First-principles data

Formula, Symmetry, Theory, m(U) [μB]
UCe4N5, "I4/mmm, tetragonal", r2SCAN, -1.51